Computed values

Calculations on strontium peroxide (SrO₂) [I4/mmm] (under 3 GPa) with LDA (remark: doubtful) yield a hole effective mass m_h* harmonically averaged over directions of 2.206 mₑ.
With r2SCAN, we obtain for Ca₅Ga₂As₄ [Cmce] an E_form of -0.98 eV/atom.